Calculated properties

the reaction Ru(EtCp)(dmpd)(g) + 13/3 HCHO(g) → Ru(s) + 7 C2H2(g) + 13/3 CO(g) + 22/3 H2(g), dmpd: 2,4-dimethylpentadienyl by ωB97M-V with measured sublimation enthalpies (remark: this method missed its lab check) => ΔHr at 298 K 15.68 eV
the reaction Co(Me-amd)2(g) + 8 H2O(g) → Co(s) + 4 CO2(g) + 4 HCN(g) + 15 H2(g), Me-amd: N,N'-dimethylacetamidinate by ωB97M-V with measured sublimation enthalpies (remark: this method missed its lab check) => ΔHr at 298 K 8.37 eV
the reaction Sc(MeCp)3(g) + SiH2Cl2(g) → ScSi(s) + 3 cyclo[C(CH2)CHCHCHCH](g) + 3/2 H2(g) + 2 HCl(g) by CCSD(T) with measured sublimation enthalpies and rev-vdW-DF2's formation energy of the solid => ΔHr at 298 K 6.83 eV
reaction Ti(CH3CH(CH3)O)4(g) + 5 AlH(CH3)2(g) → TiAl(s) + 4 Al(CH3CH(CH3)O)(CH3)2(g) + 3/2 H2(g) + 2 CH4(g) by ωB97M(2) with measured sublimation enthalpies and rev-vdW-DF2's formation energy of the solid (remark: the same calculation in ωB97M-V missed its lab check) => ΔHr at 298 K -3.78 eV
reaction WH2Cp2(g) + 4/3 (CH3)2NNH2(g) → W(s) + 2 cyclo[CH2CH2CH2CHCH](g) + 4/3 CH3NCH2(g) + 2/3 N2(g) by ωB97M-V with measured sublimation enthalpies (remark: this method missed its lab check) => ΔHr at 298 K -2.30 eV
reaction Ti(CH3)2Cp2(g) + 17 AlH(CH3)2(g) → Al3Ti(s) + 2 AlCp(g) + 12 Al(CH3)3(g) + 17/2 H2(g) by ωB97M(2) with measured sublimation enthalpies and rev-vdW-DF2's formation energy of the solid (remark: the same calculation in ωB97M-V missed its lab check) => ΔHr at 298 K -5.67 eV
the reaction Mo(C6H6)2(g) + 12 O2(g) → Mo(s) + 12 CO2(g) + 6 H2(g) by ωB97M-V with measured sublimation enthalpies (remark: this method missed its lab check) => ΔHr at 298 K -51.44 eV
the reaction Ni(CH2CHCH2)2(g) + 12 N2O(g) → Ni(s) + 6 CO2(g) + 5 H2(g) + 12 N2(g) by ωB97M(2) with measured sublimation enthalpies (remark: the same calculation in ωB97M-V missed its lab check) => ΔHr at 298 K -35.52 eV
the reaction Mo(C6H6)2(g) + 8 SiHCl3(g) → MoSi2(s) + 2 C6H6(g) + 6 SiCl4(g) + 4 H2(g) by ωB97M(2) with measured sublimation enthalpies and rev-vdW-DF2's formation energy of the solid (remark: the same calculation in ωB97M-V missed its lab check) => ΔHr at 298 K -2.78 eV
reaction TiCpCl3(g) + 4 SiH2Cl2(g) → TiSi2(s) + CpH(g) + 2 SiCl2(g) + 7 HCl(g) by ωB97M-V with measured sublimation enthalpies and rev-vdW-DF2's formation energy of the solid (remark: this method missed its lab check) => ΔHr at 298 K 8.06 eV
reaction IrCp(CO)2(g) + 1/2 H2(g) → Ir(s) + CpH(g) + 2 CO(g) by CCSD(T) with measured sublimation enthalpies => ΔHr at 298 K 0.96 eV
reaction Co(iPr-dad)2(g) + 2 SiH4(g) → CoSi2(s) + 6 C2H4(g) + 4 HCN(g) + 6 H2(g), iPr-dad: 1,4-diisopropyl-1,4-diazabutadiene by ωB97M-V with measured sublimation enthalpies and rev-vdW-DF2's formation energy of the solid (remark: this method missed its lab check) => ΔHr at 298 K 7.38 eV
reaction 21/2 [AlH(CH3)2]2(g) + 9/4 [CuCl]4(g) → Cu9Al4(s) + 8 Al(CH3)3(g) + 9 Al(CH3)2Cl(g) + 21/2 H2(g) by ωB97M(2) with measured sublimation enthalpies and rev-vdW-DF2's formation energy of the solid (remark: the same calculation in ωB97M-V missed its lab check) => ΔHr at 298 K -4.99 eV
reaction Ru(CO)4(g) + Al(CH3)3(g) → RuAl(s) + 3/2 C2H6(g) + 4 CO(g) by ωB97M-V with measured sublimation enthalpies and rev-vdW-DF2's formation energy of the solid (remark: this method missed its lab check) => ΔHr at 298 K -1.77 eV
reaction 5 MoO2Cl2(g) + 18 SiH3N(CH3)2(g) → Mo5Si3(s) + 18 HN(CH3)2(g) + 5 SiCl2(g) + 10 SiO(g) + 18 H2(g) by ωB97M-V with measured sublimation enthalpies and rev-vdW-DF2's formation energy of the solid (remark: this method missed its lab check) => ΔHr at 298 K 8.63 eV
reaction 5 TiCpCl3(g) + 7 SiH3N(CH3)2(g) → Ti5Si3(s) + 4 cyclo[CH(SiH3)CHCHCHCH](g) + CpH(g) + 7 CH3NCH2(g) + 15 HCl(g) by ωB97M(2) with measured sublimation enthalpies and rev-vdW-DF2's formation energy of the solid (remark: the same calculation in ωB97M-V missed its lab check) => ΔHr at 298 K 25.43 eV